Relaxed structures from a DFT study of CH2OH adsorbed on Ru(0001) precovered with 1.9 chd per nm²

They can include metastable forms and reference structures, such as a clean host or a free molecule. Learned potentials proposed many of the starting structures, and made any amorphous part.

A slab (C19H27ORu100), relaxed in rev-vdW-DF2 with the first 50 atoms held:
147
Lattice="13.5531 0 0 -6.7765 11.7373 0 0 0 22.5" pbc="T T F"
Ru 0 1.565 6
Ru 2.711 1.565 6
Ru 5.421 1.565 6
Ru 8.132 1.565 6
Ru 10.842 1.565 6
Ru -1.355 3.912 6
Ru 1.355 3.912 6
Ru 4.066 3.912 6
Ru 6.777 3.912 6
Ru 9.487 3.912 6
Ru -2.711 6.26 6
Ru 0 6.26 6
Ru 2.711 6.26 6
Ru 5.421 6.26 6
Ru 8.132 6.26 6
Ru -4.066 8.607 6
Ru -1.355 8.607 6
Ru 1.355 8.607 6
Ru 4.066 8.607 6
Ru 6.776 8.607 6
Ru -5.421 10.955 6
Ru -2.711 10.955 6
Ru 0 10.955 6
Ru 2.711 10.955 6
Ru 5.421 10.955 6
Ru 1.355 0.782 8.138
Ru 4.066 0.782 8.138
Ru 6.777 0.782 8.138
Ru 9.487 0.782 8.138
Ru 12.198 0.782 8.138
Ru 0 3.13 8.138
Ru 2.711 3.13 8.138
Ru 5.421 3.13 8.138
Ru 8.132 3.13 8.138
Ru 10.843 3.13 8.138
Ru -1.355 5.477 8.138
Ru 1.355 5.477 8.138
Ru 4.066 5.477 8.138
Ru 6.777 5.477 8.138
Ru 9.487 5.477 8.138
Ru -2.711 7.825 8.138
Ru 0 7.825 8.138
Ru 2.711 7.825 8.138
Ru 5.421 7.825 8.138
Ru 8.132 7.825 8.138
Ru -4.066 10.172 8.138
Ru -1.355 10.172 8.138
Ru 1.355 10.172 8.138
Ru 4.066 10.172 8.138
Ru 6.777 10.172 8.138
Ru 9.487 3.912 10.25
Ru 5.431 6.257 10.246
Ru 0.002 1.569 10.281
Ru 2.704 1.561 10.289
Ru 5.422 1.566 10.273
Ru 8.128 1.57 10.267
Ru 10.842 1.56 10.297
Ru -1.354 3.933 10.292
Ru 1.348 3.908 10.257
Ru 4.068 3.923 10.275
Ru 6.778 3.918 10.261
Ru 8.138 6.247 10.289
Ru -2.726 6.26 10.273
Ru -0.01 6.251 10.306
Ru 2.725 6.258 10.279
Ru -4.065 8.616 10.277
Ru -1.358 8.605 10.262
Ru 1.355 8.603 10.266
Ru 4.067 8.608 10.255
Ru 6.773 8.611 10.275
Ru -5.429 10.956 10.264
Ru -2.699 10.955 10.261
Ru 0.007 10.961 10.262
Ru 2.706 10.956 10.273
Ru 5.42 10.951 10.259
Ru 4.07 0.819 12.312
Ru 9.49 0.775 12.334
Ru 12.194 0.774 12.333
Ru -0.013 3.14 12.321
Ru 2.721 3.128 12.335
Ru 5.449 3.142 12.323
Ru 8.096 3.139 12.322
Ru 10.843 3.112 12.331
Ru 6.726 5.469 12.332
Ru -2.689 7.849 12.347
Ru 0.047 7.835 12.312
Ru 2.746 7.841 12.319
Ru 5.398 7.806 12.326
Ru 8.085 7.793 12.313
Ru 4.091 10.147 12.316
Ru 1.326 0.798 12.396
Ru 6.731 0.809 12.377
Ru 1.386 5.508 12.352
Ru 4.025 5.481 12.42
Ru 6.781 10.105 12.376
Ru -4.096 10.161 12.361
Ru -1.337 10.204 12.367
Ru 1.395 10.157 12.4
Ru 9.433 5.449 12.473
Ru -1.337 5.518 12.456
H 10.854 2.861 14.242
C 2.909 5.117 14.207
C -2.363 6.497 14.339
H 9.291 0.572 14.371
H 12.464 0.574 14.395
H 1.817 5.407 14.35
C 7.442 9.793 14.437
C -4.697 10.275 14.443
C -0.863 10.652 14.447
C 6.239 0.374 14.466
C 9.805 6.062 14.521
H -2.165 7.587 14.481
C 0.299 9.784 14.483
C -4.553 11.716 14.483
C 1.098 0.865 14.576
H 3.852 3.422 14.631
O 2.903 3.679 14.558
C 9.512 4.664 14.586
C -1.281 5.58 14.626
C 1.637 10.287 14.58
H 3.217 0.388 14.715
H 5.354 0.975 14.736
H 0.14 8.715 14.7
H 7.388 8.715 14.684
H 1.349 1.886 14.883
H 8.507 4.402 14.931
H -0.338 6.046 14.932
H 9.076 6.796 14.877
H 2.393 9.546 14.863
C 10.602 3.687 14.994
H 3.425 5.694 14.995
H -3.944 9.696 14.999
H -1.741 10.303 15.014
C 13.323 0.347 15.102
C 1.892 11.691 15.095
C 7.388 0.718 15.418
H 7.577 1.804 15.42
H -0.821 3.618 15.404
C -1.645 4.351 15.434
H 5.517 10.19 15.385
C 6.546 10.584 15.398
H 10.209 3.05 15.809
H -0.509 0.919 16.009
H 2.554 11.64 15.981
H 7.071 0.44 16.446
H 6.939 10.436 16.426
H -1.755 4.662 16.495

A slab (C19H27ORu100), relaxed in rev-vdW-DF2 with the first 50 atoms held:
147
Lattice="13.5531 0 0 -6.7765 11.7373 0 0 0 22.5" pbc="T T F"
Ru 0 1.565 6
Ru 2.711 1.565 6
Ru 5.421 1.565 6
Ru 8.132 1.565 6
Ru 10.842 1.565 6
Ru -1.355 3.912 6
Ru 1.355 3.912 6
Ru 4.066 3.912 6
Ru 6.777 3.912 6
Ru 9.487 3.912 6
Ru -2.711 6.26 6
Ru 0 6.26 6
Ru 2.711 6.26 6
Ru 5.421 6.26 6
Ru 8.132 6.26 6
Ru -4.066 8.607 6
Ru -1.355 8.607 6
Ru 1.355 8.607 6
Ru 4.066 8.607 6
Ru 6.776 8.607 6
Ru -5.421 10.955 6
Ru -2.711 10.955 6
Ru 0 10.955 6
Ru 2.711 10.955 6
Ru 5.421 10.955 6
Ru 1.355 0.782 8.138
Ru 4.066 0.782 8.138
Ru 6.777 0.782 8.138
Ru 9.487 0.782 8.138
Ru 12.198 0.782 8.138
Ru 0 3.13 8.138
Ru 2.711 3.13 8.138
Ru 5.421 3.13 8.138
Ru 8.132 3.13 8.138
Ru 10.843 3.13 8.138
Ru -1.355 5.477 8.138
Ru 1.355 5.477 8.138
Ru 4.066 5.477 8.138
Ru 6.777 5.477 8.138
Ru 9.487 5.477 8.138
Ru -2.711 7.825 8.138
Ru 0 7.825 8.138
Ru 2.711 7.825 8.138
Ru 5.421 7.825 8.138
Ru 8.132 7.825 8.138
Ru -4.066 10.172 8.138
Ru -1.355 10.172 8.138
Ru 1.355 10.172 8.138
Ru 4.066 10.172 8.138
Ru 6.777 10.172 8.138
Ru 2.711 1.575 10.247
Ru -1.353 3.907 10.245
Ru 1.355 3.92 10.249
Ru 0.013 1.565 10.274
Ru 5.424 1.573 10.283
Ru 8.153 1.554 10.276
Ru 10.838 1.562 10.284
Ru 4.076 3.919 10.263
Ru 6.771 3.907 10.256
Ru 9.489 3.918 10.251
Ru -2.708 6.249 10.279
Ru 5.423 6.25 10.283
Ru -0.011 6.254 10.272
Ru 2.713 6.271 10.275
Ru 8.125 6.258 10.28
Ru -4.074 8.62 10.293
Ru -1.356 8.623 10.256
Ru 1.358 8.622 10.303
Ru 4.055 8.613 10.274
Ru 6.781 8.605 10.283
Ru -2.725 10.946 10.289
Ru -0.008 10.95 10.251
Ru 2.71 10.945 10.264
Ru -5.428 10.97 10.263
Ru 5.42 10.957 10.274
Ru 4.075 0.803 12.315
Ru 6.77 0.791 12.313
Ru 12.224 0.847 12.305
Ru 5.44 3.142 12.334
Ru 8.187 3.134 12.306
Ru -0.011 3.17 12.322
Ru 2.687 3.153 12.302
Ru 10.868 3.166 12.328
Ru 1.361 5.443 12.316
Ru 9.49 5.447 12.325
Ru -2.73 7.822 12.335
Ru 0.001 7.785 12.349
Ru 2.693 7.807 12.316
Ru 8.146 7.78 12.319
Ru 5.434 7.852 12.324
Ru -1.352 10.178 12.315
Ru 4.115 10.187 12.349
Ru 6.764 10.153 12.348
Ru 9.536 0.799 12.438
Ru -1.327 5.511 12.417
Ru 6.807 5.457 12.447
Ru -4.084 10.155 12.426
Ru 1.356 0.858 12.482
Ru 4.038 5.534 12.476
Ru 1.319 10.163 12.479
H 4.253 0.926 14.246
H 6.605 0.949 14.242
C -1.053 6.674 14.189
H 5.346 8.101 14.246
H -0.251 7.485 14.316
C -5.493 10.579 14.318
C 3.125 11.17 14.329
C 5.757 4.467 14.384
H 7.212 9.859 14.446
C 0.97 0.253 14.521
H 5.972 3.388 14.537
C 4.372 4.887 14.534
C 2.061 10.184 14.513
H 4.171 10.8 14.46
C 9.65 0.828 14.61
C 2.038 1.202 14.591
C 6.828 5.41 14.621
C 4.057 6.282 14.594
H -2.987 6.689 14.618
O -2.292 7.387 14.563
C -4.162 10.089 14.597
C 0.701 10.626 14.587
H 3.636 4.139 14.844
H -0.035 0.518 14.863
H 10.525 1.426 14.891
H 1.763 2.202 14.94
H 7.786 4.963 14.912
H 3.047 6.524 14.939
H -4.09 9.034 14.88
H 2.339 9.187 14.869
C 7.183 0.322 15.002
C 3.424 0.734 15.007
H -0.78 5.952 14.978
C 5.131 7.273 15.006
H -0.019 9.888 14.956
C 8.414 1.123 15.43
H 8.189 2.203 15.403
C 6.454 6.634 15.43
H 7.264 7.383 15.387
H -2.25 10.643 15.422
C -3.292 11.003 15.433
H 6.444 0.304 15.825
H 3.781 1.382 15.831
H 4.735 7.898 15.83
H 8.638 0.873 16.488
H 6.364 6.324 16.493
H -3.639 10.935 16.485

A slab (C19H27ORu100), relaxed in rev-vdW-DF2 with the first 50 atoms held:
147
Lattice="13.5531 0 0 -6.7765 11.7373 0 0 0 22.5" pbc="T T F"
Ru 0 1.565 6
Ru 2.711 1.565 6
Ru 5.421 1.565 6
Ru 8.132 1.565 6
Ru 10.842 1.565 6
Ru -1.355 3.912 6
Ru 1.355 3.912 6
Ru 4.066 3.912 6
Ru 6.777 3.912 6
Ru 9.487 3.912 6
Ru -2.711 6.26 6
Ru 0 6.26 6
Ru 2.711 6.26 6
Ru 5.421 6.26 6
Ru 8.132 6.26 6
Ru -4.066 8.607 6
Ru -1.355 8.607 6
Ru 1.355 8.607 6
Ru 4.066 8.607 6
Ru 6.776 8.607 6
Ru -5.421 10.955 6
Ru -2.711 10.955 6
Ru 0 10.955 6
Ru 2.711 10.955 6
Ru 5.421 10.955 6
Ru 1.355 0.782 8.138
Ru 4.066 0.782 8.138
Ru 6.777 0.782 8.138
Ru 9.487 0.782 8.138
Ru 12.198 0.782 8.138
Ru 0 3.13 8.138
Ru 2.711 3.13 8.138
Ru 5.421 3.13 8.138
Ru 8.132 3.13 8.138
Ru 10.843 3.13 8.138
Ru -1.355 5.477 8.138
Ru 1.355 5.477 8.138
Ru 4.066 5.477 8.138
Ru 6.777 5.477 8.138
Ru 9.487 5.477 8.138
Ru -2.711 7.825 8.138
Ru 0 7.825 8.138
Ru 2.711 7.825 8.138
Ru 5.421 7.825 8.138
Ru 8.132 7.825 8.138
Ru -4.066 10.172 8.138
Ru -1.355 10.172 8.138
Ru 1.355 10.172 8.138
Ru 4.066 10.172 8.138
Ru 6.777 10.172 8.138
Ru 2.701 1.569 10.243
Ru 10.837 1.563 10.25
Ru -0.001 6.271 10.247
Ru -0.001 1.573 10.284
Ru 5.428 1.563 10.267
Ru 8.134 1.553 10.261
Ru -1.361 3.906 10.264
Ru 1.349 3.913 10.28
Ru 4.063 3.902 10.282
Ru 6.763 3.91 10.279
Ru 9.492 3.905 10.28
Ru -2.71 6.257 10.268
Ru 2.709 6.269 10.283
Ru 5.419 6.263 10.259
Ru 8.12 6.263 10.286
Ru -4.053 8.601 10.278
Ru -1.354 8.595 10.265
Ru 1.351 8.601 10.267
Ru 4.06 8.608 10.267
Ru 6.779 8.612 10.27
Ru 5.426 10.95 10.282
Ru -5.419 10.96 10.291
Ru -2.709 10.96 10.285
Ru 0.001 10.962 10.283
Ru 2.719 10.959 10.274
Ru 1.36 0.764 12.323
Ru 9.478 0.801 12.32
Ru 12.205 0.794 12.328
Ru 2.71 3.146 12.318
Ru 8.125 3.13 12.331
Ru 1.371 5.478 12.323
Ru 4.039 5.459 12.315
Ru 6.784 5.49 12.319
Ru 9.434 5.455 12.312
Ru -0.032 7.824 12.334
Ru -1.326 10.123 12.316
Ru 1.356 10.157 12.333
Ru 6.787 10.216 12.328
Ru 6.773 0.726 12.383
Ru 4.086 0.782 12.374
Ru 0.02 3.112 12.394
Ru 5.429 3.156 12.403
Ru 10.802 3.155 12.384
Ru -1.368 5.471 12.363
Ru -2.754 7.819 12.408
Ru 2.713 7.769 12.374
Ru 5.391 7.811 12.367
Ru 8.147 7.828 12.372
Ru -4.072 10.19 12.357
Ru 4.055 10.198 12.404
C -3.917 8.119 14.18
H 8.519 7.857 14.308
C 4.714 0.951 14.448
H 12.286 1.143 14.397
H 7.864 3.002 14.377
C 10.918 3.886 14.448
C -1.525 4.886 14.439
C 3.366 7.485 14.448
C 4.776 7.975 14.444
H 1.602 9.989 14.375
C 6.133 0.481 14.458
C 4.559 2.393 14.485
C -0.194 4.317 14.474
C 4.918 9.418 14.492
C 0.033 2.905 14.578
C 5.677 3.287 14.577
O -3.894 9.551 14.56
C 3.789 10.294 14.587
H 3.56 2.796 14.71
H 9.959 4.376 14.701
H 0.65 4.995 14.683
H 3.327 6.408 14.703
H -2.944 9.772 14.679
H 5.915 9.829 14.715
H -0.589 11.143 14.714
H 1.05 2.62 14.873
H 5.424 4.312 14.876
H 4.022 11.319 14.895
H 3.956 0.385 15.012
H -1.656 5.837 14.976
H 5.538 7.398 14.989
H -3.463 7.513 14.986
C -1.06 1.996 15.113
C 7.013 2.785 15.095
C 2.456 9.773 15.093
H 8.05 0.905 15.411
C 7.017 1.289 15.412
H 10.34 2.014 15.413
C 11.183 2.725 15.413
H 1.433 7.88 15.386
C 2.462 8.276 15.399
H -0.692 1.471 16.014
H 7.306 3.373 15.986
H 2.157 10.35 15.989
H 6.621 1.155 16.442
H 11.25 3.146 16.439
H 2.852 8.14 16.43

A slab (C19H27ORu100), relaxed in rev-vdW-DF2 with the first 50 atoms held:
147
Lattice="13.5531 0 0 -6.7765 11.7373 0 0 0 22.5" pbc="T T F"
Ru 0 1.565 6
Ru 2.711 1.565 6
Ru 5.421 1.565 6
Ru 8.132 1.565 6
Ru 10.842 1.565 6
Ru -1.355 3.912 6
Ru 1.355 3.912 6
Ru 4.066 3.912 6
Ru 6.777 3.912 6
Ru 9.487 3.912 6
Ru -2.711 6.26 6
Ru 0 6.26 6
Ru 2.711 6.26 6
Ru 5.421 6.26 6
Ru 8.132 6.26 6
Ru -4.066 8.607 6
Ru -1.355 8.607 6
Ru 1.355 8.607 6
Ru 4.066 8.607 6
Ru 6.776 8.607 6
Ru -5.421 10.955 6
Ru -2.711 10.955 6
Ru 0 10.955 6
Ru 2.711 10.955 6
Ru 5.421 10.955 6
Ru 1.355 0.782 8.138
Ru 4.066 0.782 8.138
Ru 6.777 0.782 8.138
Ru 9.487 0.782 8.138
Ru 12.198 0.782 8.138
Ru 0 3.13 8.138
Ru 2.711 3.13 8.138
Ru 5.421 3.13 8.138
Ru 8.132 3.13 8.138
Ru 10.843 3.13 8.138
Ru -1.355 5.477 8.138
Ru 1.355 5.477 8.138
Ru 4.066 5.477 8.138
Ru 6.777 5.477 8.138
Ru 9.487 5.477 8.138
Ru -2.711 7.825 8.138
Ru 0 7.825 8.138
Ru 2.711 7.825 8.138
Ru 5.421 7.825 8.138
Ru 8.132 7.825 8.138
Ru -4.066 10.172 8.138
Ru -1.355 10.172 8.138
Ru 1.355 10.172 8.138
Ru 4.066 10.172 8.138
Ru 6.777 10.172 8.138
Ru 8.13 1.578 10.249
Ru 1.346 3.916 10.243
Ru 6.788 3.916 10.248
Ru 0.019 1.555 10.282
Ru 2.705 1.561 10.286
Ru 5.435 1.561 10.271
Ru 10.845 1.569 10.28
Ru -1.356 3.906 10.263
Ru 4.063 3.916 10.265
Ru 9.492 3.921 10.263
Ru -2.711 6.248 10.285
Ru 0 6.25 10.283
Ru 2.705 6.252 10.27
Ru 5.416 6.266 10.271
Ru 8.14 6.267 10.281
Ru -4.076 8.617 10.268
Ru -1.353 8.609 10.285
Ru 1.352 8.615 10.285
Ru 4.066 8.623 10.274
Ru 6.775 8.617 10.285
Ru -5.419 10.943 10.261
Ru 2.696 10.946 10.29
Ru -2.714 10.958 10.273
Ru -0.003 10.966 10.264
Ru 5.414 10.953 10.257
Ru 4.091 0.85 12.307
Ru 9.492 0.808 12.315
Ru 12.191 0.8 12.315
Ru 0.043 3.137 12.313
Ru 2.733 3.14 12.315
Ru 8.107 3.147 12.306
Ru 10.857 3.13 12.343
Ru 5.411 3.161 12.316
Ru 4.112 5.453 12.312
Ru 6.738 5.478 12.323
Ru -0.017 7.807 12.307
Ru 5.423 7.802 12.323
Ru 8.089 7.805 12.318
Ru -2.698 7.854 12.322
Ru -4.021 10.191 12.346
Ru -1.371 10.154 12.348
Ru 4.069 10.161 12.323
Ru 1.401 0.793 12.444
Ru -1.332 5.465 12.422
Ru 1.397 5.487 12.416
Ru 2.725 7.807 12.35
Ru 1.34 10.147 12.434
Ru 6.776 0.847 12.483
Ru 9.447 5.535 12.482
Ru 6.732 10.151 12.481
H 9.67 0.93 14.244
H 12.017 0.938 14.248
H -2.792 8.092 14.258
C -0.074 10.579 14.335
C -5 11.188 14.335
C 10.949 4.449 14.363
C 1.86 5.99 14.437
C 6.388 0.254 14.524
H 11.108 3.348 14.481
O 2.682 7.223 14.523
H -0.92 9.861 14.464
C 7.495 10.195 14.515
H -3.953 10.826 14.474
C 1.513 0.845 14.614
C 7.455 1.206 14.589
C 9.599 4.935 14.551
C -1.471 5.319 14.587
C 9.374 6.35 14.579
H 3.631 6.95 14.55
C 1.257 10.094 14.61
C 6.133 10.625 14.596
H 8.814 4.23 14.84
H 5.383 0.521 14.864
H 2.382 1.45 14.898
H 7.176 2.205 14.936
H -0.555 4.79 14.879
H 8.371 6.663 14.889
H 1.342 9.04 14.89
H 7.778 9.2 14.869
C 12.603 0.319 15.008
C 8.841 0.742 15.007
H 2.396 5.187 14.966
H 0.941 6.242 14.983
C -3.052 7.271 15.01
H 5.42 9.879 14.96
C 0.273 1.134 15.433
H 0.037 2.212 15.397
C -1.77 6.549 15.424
H -0.922 7.255 15.4
H 3.171 10.655 15.426
C 2.129 11.013 15.438
H 11.866 0.296 15.834
H 9.199 1.395 15.826
H -3.412 7.905 15.844
H 0.5 0.893 16.492
H -1.881 6.225 16.48
H 1.785 10.948 16.492
